According to HSE06 + Boltzmann transport with a constant mean free path, SrAs<sub>3</sub> (C2/m) (r2SCAN structure, axes c < b < a) (remark: the same calculation in r2SCAN missed its lab check; without dispersion, so weakly bound layers or chains may lie too far apart; its Fermi surface is small, so slight doping could change this greatly; this method found a gap on its coarse mesh, which may be false; the mean Hall coefficient's sign depends on the scattering that is assumed; so anisotropic that a polycrystal's value can lie far from the mean) has an effective carrier density derived from the magnitude of the averaged Hall coefficient at 295 K of 0.0154 ×10²² cm⁻³ and a carrier Hall mobility normalised to a mean free path of 1 nm at 295 K of 1.88 cm²/Vs.